the gas-phase ion-pair formation e⁻ + WCp(CO)(NO) → WCp(CO)⁺ + NO⁻ + e⁻ was studied in PBE0-D3(BJ)//ωB97X-D3(BJ) (remark: not checked against measurements; a ground state's spin is unsure), where its thermodynamic threshold (T = 0 K) equals 10.27 eV.

A C atom (in C2H5Zn; bonded to 2 H, C and Zn) of the adsorbed product of the step O-H* + ZnEt2 → O-ZnEt* + C2H6 on hydroxyl-terminated α-Al<sub>2</sub>O<sub>3</sub>(0001) at a bridging OH coverage of 15.3 nm⁻² (coverage 0.73 per nm²) was studied in r²SCAN+rVV10 (remark: the product may have lower forms), where its C–H bond length equals 1.09 Å, its C-C bond distance equals 1.53 Å, its C–Zn bond length equals 1.93 Å and its height along the surface normal, measured from the adsorbate-free slab's topmost heavy atom equals 3.3 Å.

Within optB88-vdW//rev-vdW-DF2, MoF on C-precovered Mo(110) (8.9 C/nm²) (1.12 nm² cell) (remark: the same calculation in rev-vdW-DF2 missed its lab check on clean surfaces; the surface itself rearranges; the layer rearranges into a higher form than its reference, and a lower one may exist; the layer has a lower arrangement that the search missed; may include a further rebuilding of the surface) is found to have a formation energy, ΔE<sub>form</sub>, using solid Mo, HF gas and H<sub>2</sub> gas as references of -1.67 eV and a shift in adsorption energy vs. the clean surface (positive if weaker) of -1.18 eV.

Within rev-vdW-DF2, the reaction TiBr4* → TiBr3* + Br* on Si-terminated C54-TiSi2(111) precovered with 17.6 Ti per nm² (1.36 nm² cell) (remark: this method missed its lab check on clean surfaces' barriers; the clean surface's value is doubtful) is found to have a ΔΔE_TS (covered − clean, each vs. gas phase) of -5.09 eV.

The ligand transfer O* + Hhfac → O-H* + hfac*, which hands hfac to a top Ga atom (originally bonded to 3 O) on adsorbate-free β-Ga<sub>2</sub>O<sub>3</sub>(010) (1.37 nm² cell) was studied in r²SCAN+rVV10 (remark: the surface is metastable, as it has a lower form), where its zero-point energy correction to the reaction energy, from separated reactants to product equals 0.03 eV.

Within HSE06 on r²SCAN geometries, an O atom (bonded to 4 In; 3.44 Å from the defect) at an O vacancy holding one H (charge +1; as H on metal; the missing O was bonded to 3 In; nearest metals In at 2.0 Å, In at 2.1 Å, In at 2.2 Å, In at 3.7 Å and In at 3.7 Å) in amorphous In-Ga oxide (In:Ga = 3:1) (remark: such values missed their lab check; a learned potential made the glass) is found to have a C_Q(¹⁷O) of -1.22 MHz.

Within HSE06 hybrid DFT, a Mo atom occupying a Ti lattice site (Mo<sub>Ti</sub>) in tetragonal perovskite BaTiO<sub>3</sub> (remark: the perfect host is probably unstable at 0 K) is found to have a nearest-neighbour distance d<sub>NN</sub> of Mo (neighbour: O), charge -3 of 2.07 Å and a Mo displacement from the ideal lattice site, charge state -3 of 0.13 Å.

CH<sub>3</sub>N(CH<sub>2</sub>)CH<sub>2</sub>* → CH<sub>3</sub>N(CH)CH<sub>2</sub>* + H* on Al/Ir-terminated IrAl(110) was studied in rev-vdW-DF2 (remark: not checked against measurements), where its reaction energy for separately adsorbed reactants and products equals -0.20 eV.

a parallel bilayer of MoS2 sliding from AbA BcB to AbA CaC stacking (under a vertical pressure of 2 GPa, sites lettered from the bottom, anions in capitals) was studied in rev-vdW-DF2 (remark: not checked against measurements), where its lattice constant (fixed at the monolayer value) equals 3.163 Å, its change in the electrostatic potential step (top vacuum minus bottom vacuum) equals 182.2 mV, its out-of-plane 2D switchable polarisation (magnitude of ΔP<sub>z</sub>/2) equals 0.807 pC/m, its monolayer C<sub>11</sub>^2D equals 137.9 N/m and its monolayer C<sub>12</sub>^2D equals 32.2 N/m.

Within ωB97M-V//ωB97X-D3(BJ), the gas-phase dissociation SiH(OEt)3 → SiH(OEt)2 + OEt (remark: not checked against measurements; a structure keeps a stray imaginary mode) is found to have a bond dissociation energy D_0 of 5.22 eV.

Tetraisopropoxohafnium adsorbed on a full inhibitor layer of aniline (bound by aniline → C6H6N* + ½ H2; 1.9 per nm²), less one molecule per cell, on clean Ru(0001) (1.57 nm² cell, gas at 10 Pa) was studied in transition-state theory on rev-vdW-DF2//r²SCAN+rVV10 (remark: not checked against measurements; with estimated vibrations), where its log10 of the equilibrium fractional coverage by the intact molecule at 250 °C, ignoring reactions equals 0.0.

the K + Au system (two neutral atoms in free space) (lowest electronic state found, the interaction energy over the bare nuclei's repulsion) was studied in scalar-relativistic r²SCAN (remark: not checked against measurements), where its screening function χ at an internuclear separation of 1.3 Å equals 0.00254, its screening function χ at an internuclear separation of 1.4 Å equals 0.00177, its screening function χ at an internuclear separation of 1.5 Å equals 0.00122, its screening function χ at an internuclear separation of 1.6 Å equals 0.000819, its screening function χ at an internuclear separation of 1.8 Å equals 0.000315 and its screening function χ at an internuclear separation of 2 Å equals 3.09e-05.

Au_Ta substitutional defect in amorphous TaC (mean over sites) was studied in RPBE on r²SCAN geometries (remark: not checked against measurements; a learned potential made the glass; some hops end in hardly any well; other atoms move most in some hops; some hops don't start from their lowest state; sites were chosen for an easy hop of the host's atom), where its vacancy exchange barrier with a neighboring Ta vacancy equals 0.29 eV.

An O atom (bonded to 2 In and 2 Zn; to 3 In and 2 Zn without the defect; 3.24 Å from the defect) at an O vacancy (charge +2; the missing O was bonded to 1 In, 1 Ga and 2 Zn; nearest metals Zn at 2.0 Å, Zn at 2.3 Å, In at 2.6 Å, Ga at 2.9 Å and Ga at 3.2 Å) in amorphous In-Ga-Zn-O (In:Ga:Zn = 5:1:3) was studied in HSE06 on r²SCAN geometries (remark: such values missed their lab check; a learned potential made the glass; includes a lasting rearrangement of the glass), where its C_Q(¹⁷O) equals 1.94 MHz.

Within RPBE+D4, interstitial O at the coincidence interface of Pnma NiSi(010) with two sheets of graphene (one solute atom per 1.13 nm², matched at 4:21 surface cells, rotated by 12.6°, graphene strained by 2.4% and 1%) (remark: the same calculation in r2SCAN missed its lab check; an idealized interface, with no sites tried inside the graphene) is found to have a Rice-Wang change in cleavage work per impurity atom (negative when embrittling), impurity left on the NiSi side of the cleaved interface of -0.23 eV.

the aqueous cleavage of the Si-N bond of Si(NHSiH3)2(OH)-NHSiH3 (a cluster model of silicon nitride) by NH2O⁻ (3 further explicit waters, etchant at 1 mol/L, associative path) was studied in ωB97M-V/SMD//B3LYP-D4 (remark: this method missed its lab check; the change with temperature is unreliable; ωB97M-V's Si-N barriers are far below those from measured etch rates), where its Δ‡G at 80 °C (greatest increase from the reactants or any preceding local minimum) equals 51.5 kJ mol⁻¹ and its per-bond log10 TST rate (rate in s⁻¹) for 1 M etchant at T = 80 °C equals 5.3.

Within r²SCAN ΔSCF on r²SCAN+rVV10 geometries, a surface Ru atom (bonded to 6 Al and 4 Ru, and to Cl of the adsorbate; level with the adsorbate-free surface's top heavy atom; one of 3 alike) beside reacted WCl5 (split into Cl3W (on Al and Ru) and 2 × Cl (on Al and Ru)) on clean RuAl(110) surface (coverage 1.00 per nm²) (remark: its lab check passed, but had no case like this; other products may be lower) is found to have a ΔBE(Ru 3d5/2) vs. the substrate peak of -0.02 eV, a ΔBE_initial(Ru 3d5/2) vs. substrate peak of 0.08 eV and a screening component of the substrate-referenced ruthenium 3d5/2 binding-energy shift of -0.10 eV.

A C atom occupying an O lattice site (C<sub>O</sub>) in cubic SrTiO<sub>3</sub> was studied in HSE06 hybrid DFT (remark: a further charge may be stable), where its highest thermodynamically stable charge state equals 4 e and its lowest stable charge state equals -2 e.

Within r²SCAN+rVV10, vacancy-compensated Ti-doped Al<sub>0.75</sub>Sc<sub>0.25</sub>N in the layered hexagonal phase, kept flat, with 18.8% Ti and 6.25% vacancies per cation site (stress-free, one quasi-random Al24Sc12Ti9N48 cell) is found to have an average volume per cation of 21.86 Å3 and a unit-cell c/a ratio of 1.250.

Within B2GP-PLYP-D3(BJ)//ωB97X-D3(BJ), gaseous Rh(C5Me5) (name: (pentamethylcyclopentadienyl)rhodium) (remark: not checked against measurements) is found to have an adiabatic ionisation potential (AIP) of 5.42 eV, an EA_vert of 0.57 eV, an AEA of 0.59 eV and an E(neutral) − E(anion) at the anion's equilibrium geometry of 0.63 eV.

Within LAK on r²SCAN geometries, the metal atom (of those within 4 Å) whose 1s level changes most at an O vacancy (charge +2) in amorphous In-Ga-Zn-O (In:Ga:Zn = 10:1:1) (remark: such values missed their lab check, which had only other elements; a learned potential made the glass; some sites aren't minima in HSE06; some sites include a lasting rearrangement of the glass) is found to have a ¹¹⁵In C_Q magnitude (mean of 16 In sites) of 273 MHz, a ¹¹⁵In quadrupole coupling e²qQ/h (C_Q), smallest magnitude among 16 sites occupied by In of 95 MHz, a largest absolute ¹¹⁵In quadrupole coupling constant C_Q among 16 sites where the atom is In of 541 MHz and a spread (1 s.d.) in the absolute value of the nuclear quadrupole coupling constant C_Q of ¹¹⁵In among 16 sites where the atom is indium of 126 MHz.

In on Si's site in alpha-Si3N4 (P31c) (on the 6c site with 4 N neighbours at a mean 1.74 Å) was studied in DD-RSH-CAM (remark: a charge may not be stable; this method missed its lab check on levels), where its luminescence band width at 300 K for capture of an electron by the defect with charge 0 equals 0.74 eV.

Within RPBE//rev-vdW-DF2, the reaction Rh(C2H5)Cl2* → Rh(C2H4)Cl2* + H* on Rh(111) (remark: this method puts whole depositions too far uphill) is found to have a reaction energy for separately adsorbed reactants and products of -0.35 eV.

A Zn atom (bonded to 4 O and 1 H; to 4 O without the defect; 2.02 Å from the defect) at interstitial H (charge -1; as H on metal; nearest metals Zn at 1.6 Å, Zn at 2.0 Å, In at 2.7 Å, Ga at 2.8 Å and Zn at 3.1 Å) in a-InGaZnO<sub>4</sub> cooled at a rate of 270 × 10¹² K/s was studied in r2SCAN meta-GGA (remark: not checked against measurements; a learned potential made the glass; usually not the lowest form at this charge; includes a lasting rearrangement of the glass; without the cell's charged background, about 0.2 eV higher per unit of positive charge; with the core hole its sign may differ), where its Zn 1s XPS binding energy shift (initial-state approximation) referenced to the mean of all Zn sites in the defect-free film equals -0.46 eV and its initial-state chemical shift of the Zn 1s XPS binding energy from the same atom's defect-free value equals -0.34 eV.

Within r2SCAN meta-GGA, an Li atom inserted into amorphous Al<sub>3</sub>O<sub>3</sub>N (charge +1, Fermi level at mid-gap, mean over cells' lowest sites) (remark: not checked against measurements; a learned potential made the glass) is found to have a solution energy with bulk lithium as the reference state of -1.72 eV and a solution energy referenced to the isolated Li atom of -3.29 eV.

the electron-attachment-induced cleavage of vapor-phase TiH<sub>2</sub>F<sub>2</sub> into neutral TiH<sub>2</sub>F and the atomic fluorine anion was studied in PBE0-D3(BJ)//ωB97X-D3(BJ) (remark: not checked against measurements), where its thermodynamic threshold (T = 0 K) equals 2.75 eV.

The reaction BuSH → SH* + C4H9* (BuSH = butanethiol) on bare TiN(100) (1.16 nm² cell) was studied in rev-vdW-DF2//r²SCAN+rVV10 (remark: not checked against measurements), where its ΔE, separated reactants → adsorbed products equals -1.20 eV.

One HCl molecule in Si<sub>32</sub>P<sub>4</sub>O<sub>74</sub> model of phosphosilicate glass with one phosphorus atom per eight silicon atoms (at one cell's lowest site, centred 2.68 Å from the nearest atom of the undisturbed glass, closest contact H to O 1.59 Å) was studied in r²SCAN+rVV10 (remark: not checked against measurements; the glass is a bond-switching model; for the intact gas, which may also react with the glass), where its solution energy E<sub>sol</sub> (gas-phase reference, negative = bound) equals -0.39 eV and its change in zero-point energy on dissolution equals 0.06 eV.

The As-H pair (As<sub>Si</sub>–H<sub>i</sub>) in α-quartz SiO<sub>2</sub> (net spin 0 μB at charge 0 and 1 μB at charge -1) was studied in HSE06 hybrid DFT (remark: it has rearranged away from the named sites; one charge is never the lowest (negative U)), where its offset ΔQ of the potential energy curve minima for charge states 0 and -1 equals 8.79 amu^½ Å and its maximum displacement of any atom between the q = 0 and q = -1 geometries equals 1.08 Å.

Within r²SCAN-D4/SMD//B3LYP-D4 with 12 explicit outer waters, the protolytic equilibrium [Y(OH)<sub>3</sub>(H<sub>2</sub>O)<sub>4</sub>] ⇌ H⁺ + [Y(OH)<sub>4</sub>(H<sub>2</sub>O)<sub>2</sub>]⁻ + H<sub>2</sub>O in aqueous medium (remark: the same calculation in ωB97M-V/SMD missed its lab check; the method's mean absolute error on like measurements is 2.6 log units) is found to have an ionisation constant pKa at 25 °C of 10.2.

Within HSE06 on r²SCAN+rVV10 geometries, a substrate-free Hf<sub>0.5</sub>Zr<sub>0.5</sub>O<sub>2</sub> film 3 cation layers thick, cut parallel to the (101) plane of the non-polar Pbcn crystal (indexed on a 4.9 × 5.7 × 5.2 Å cell, Hf and Zr in alternate planes, bare) (remark: not checked against measurements; the film left that phase as it relaxed, and what it became depends on the search; the k-mesh can miss a band edge) is found to have an ionisation energy I measured to the upper of the slab's two vacuum levels of 7.70 eV, an ionization potential (IP) at the face with the lower vacuum level of 7.71 eV, an E<sub>EA</sub> on the high-vacuum-level side of the film of 2.29 eV, an electron affinity of the surface with the lower vacuum level of 2.29 eV and a calculated E<sub>gap</sub> (counting any surface states) of 5.42 eV.

C on N's site next to a vacancy of N in wurtzite AlN (P63mc) (charge +3, spin 1/2, about Cs symmetry, nucleus: Al with 4 N at 1.88 to 1.92 Å, 4.82 Å from the atom with the most spin, mean of 2 alike) was studied in PBEsol on HSE06 geometries (remark: the isotropic part lacks core polarization), where its ²⁷Al isotropic hyperfine coupling constant equals 4.00 MHz and its ²⁷Al dipolar hyperfine coupling b (A<sub>∥</sub> = a<sub>iso</sub> + 2b) equals 1.90 MHz.